According to PBEsol, Cu2CdSnO4 (C2/m, monoclinic) ((001) in-plane biaxial strain of +2%) has a longest distance from O to its first shell of neighbours of 2.279 Å and a strain normal to the (001) plane of -2.202 %.

According to r2SCAN, TaVO5 (Cmcm, orthorhombic) (4 GPa) has a longest distance from O to its first shell of neighbours of 1.956 Å and a change in volume of -5.353 %.

According to PBE, CaFeOS (Cmc21, orthorhombic) ((001) in-plane biaxial strain of -1%) has a longest distance from O to its first shell of neighbours of 1.882 Å and a strain normal to the (001) plane of 1.133 %.

At the PBEsol level, SRO (Cmcm, orthorhombic) (10 GPa) shows a longest distance from O to its first shell of neighbours of 2.009 Å and a change in volume of -5.170 %.

At the PBEsol level, titanium orthosilicate (P2, monoclinic) ((100) in-plane biaxial strain of -1.5%) shows a longest distance from O to its first shell of neighbours of 1.813 Å and a strain normal to the (100) plane of -0.100 %.

At the PBEsol level, GeSi3O8 (Cmmm, orthorhombic) ((001) in-plane biaxial strain of +0.8%) shows a longest distance from O to its first shell of neighbours of 1.915 Å and a strain normal to the (001) plane of -0.420 %.

At the r2SCAN level, Hf3N2O3 (Cmcm, orthorhombic) shows a longest distance from O to its first shell of neighbours of 2.298 Å.

At the r2SCAN level, diiodine pentoxide (P21/c, monoclinic) ((010) in-plane biaxial strain of -1.5%) shows a longest distance from O to its first shell of neighbours of 1.980 Å and a strain normal to the (010) plane of 1.081 %.

According to rev-vdW-DF2, Sn2OF2 (C2/m, monoclinic) ((001) in-plane biaxial strain of +1%) has a longest distance from O to its first shell of neighbours of 2.126 Å and a strain normal to the (001) plane of -0.737 %.

At the PBEsol level, SnSiO4 (P21, monoclinic) (uniaxially strained by -0.75% along [001]) shows a longest distance from O to its first shell of neighbours of 1.643 Å.

According to PBEsol, coesite (silicon dioxide) ((001) in-plane biaxial strain of -1.5%) has a longest distance from O to its first shell of neighbours of 1.628 Å and a strain normal to the (001) plane of 0.830 %.

At the PBEsol level, BaSrTi2O6 (I4mm) (remark: doubtful) shows a longest distance from O to its first shell of neighbours of 2.094 Å.

At the PBEsol level, TiHf2NbO8 (P2, monoclinic) (uniaxially strained by -0.75% along [010]) shows a longest distance from O to its first shell of neighbours of 2.100 Å and a mean transverse strain of 0.338 %.

At the r2SCAN level, BaMgTe2O7 (Ama2, orthorhombic) (uniaxially strained by +1.5% along [100]) shows a longest distance from O to its first shell of neighbours of 2.058 Å and a mean transverse strain of -0.491 %.

At the LDA level, HZO (Pc, monoclinic) ((100) in-plane biaxial strain of -2%) shows a longest distance from O to its first shell of neighbours of 2.199 Å and a strain normal to the (100) plane of 1.468 %.

At the rev-vdW-DF2 level, SnWO5 (Pmma, orthorhombic) shows a longest distance from O to its first shell of neighbours of 2.158 Å.

At the PBE level, SnSi2O6 (C222, orthorhombic) ((100) in-plane biaxial strain of +3%) shows a longest distance from O to its first shell of neighbours of 1.638 Å and a strain normal to the (100) plane of -2.611 %.

According to PBEsol, Sn2GeSiO8 (Cmm2, orthorhombic) (uniaxially strained by -4.5% along [001]) has a longest distance from O to its first shell of neighbours of 2.046 Å and a mean transverse strain of 1.642 %.

According to PBEsol, monoclinic ZrO2 (P21/c) (+2% uniaxial strain along [010]) has a longest distance from O to its first shell of neighbours of 2.262 Å and a mean transverse strain of -0.923 %.

According to LDA, CdSnO3 (C2/m) (-2% biaxial strain in the (001) plane) has a longest distance from O to its first shell of neighbours of 2.184 Å and a strain normal to the (001) plane of 3.308 %.

At the PBEsol level, LiGaO2 (Pna21) (-0.5% uniaxial strain along [010]) shows a longest distance from O to its first shell of neighbours of 1.982 Å and a mean transverse strain of 0.148 %.

According to PBE, NbTi3O8 (C222, orthorhombic) has a longest distance from O to its first shell of neighbours of 2.022 Å.

At the PBEsol level, HfTi3O8 (Immm, orthorhombic) shows a longest distance from O to its first shell of neighbours of 2.056 Å.

According to PBEsol, orthorhombic perovskite BTO (uniaxially strained by +0.75% along [001]) has a longest distance from O to its first shell of neighbours of 1.984 Å and a mean transverse strain of -0.094 %.

At the PBEsol level, MgCoO2 (Pmn21) (+1% biaxial strain in the (010) plane) shows a longest distance from O to its first shell of neighbours of 1.979 Å and a strain normal to the (010) plane of -1.155 %.

At the PBEsol level, brookite TiO2 (Pbca) (-0.5% biaxial strain in the (001) plane) shows a longest distance from O to its first shell of neighbours of 2.058 Å.

At the r2SCAN level, LuAlHfO5 (Amm2, orthorhombic) shows a longest distance from O to its first shell of neighbours of 2.322 Å.

According to PBE+D3(BJ), chromium(VI) oxide (Ama2, orthorhombic) (uniaxially strained by +0.75% along [001]) has a longest distance from O to its first shell of neighbours of 1.756 Å and a mean transverse strain of -0.198 %.

According to LDA, Mg7ZnO8 (Cmmm) (-0.75% uniaxial strain along [100]) has a longest distance from O to its first shell of neighbours of 2.106 Å and a mean transverse strain of 0.153 %.

At the PBEsol level, NbVO4 (Cmmm, orthorhombic) ((001) in-plane biaxial strain of +2.25%) (remark: not the ground state) shows a longest distance from O to its first shell of neighbours of 2.030 Å and a strain normal to the (001) plane of -2.451 %.

According to PBE, LaVO3 (Pnma) has a longest distance from O to its first shell of neighbours of 2.018 Å.

According to r2SCAN, SbAsTa2O8 (P1, triclinic) has a longest distance from O to its first shell of neighbours of 2.117 Å.